Calculated properties

A neutral titanium-site vacancy in Sn₂Ti in Fddd (supercell of 36 atoms, under titanium-rich conditions) was studied in r2SCAN meta-GGA, where its defect formation energy equals 1.8 eV.

Within PET-OMat-S (machine-learned potential), PdRu₆Nb₅ in Immm (remark: without LO-TO splitting) is found to have a highest phonon wavenumber at q = 0 (without LO–TO splitting) of 236 cm^-1.

Within MACE-MPA-0 (machine-learned potential), In₂SbP in P-4m2 is found to have a bulk modulus of 49 GPa.

Within GGA-PBEsol, Ti₃HfC₃N in R3m is found to have a DOS within ~0.4 eV of EF of 0.198 states/eV per atom.

Within r2SCAN+SOC, the (10-10) face of InCuLa in P-62m (12.9 Å thick) (remark: doubtful: it includes the strain energy of another functional's geometry) is found to have a specific surface energy of 1.1 J m⁻².

Within r2SCAN+SOC, a neutral Al-on-Si antisite (4-fold site) in Y2Ni4AlSi3 in P-4m2 (30-atom cell) is found to have a DOS within ~0.4 eV of EF of 0.604 states/eV per atom.

Sn₂GeTe₂Se₂ in C2/m was studied in GGA-PBEsol, where its bulk modulus equals 49 GPa.

Within mBEEF, a molybdenum substitutional on iron in Heusler Co₂FeGe in Fm-3m (on 1 of 8 sublattice sites) (remark: doubtful: it includes the strain energy of another functional's geometry) is found to have a substitution energy E_sub of 1.0 eV.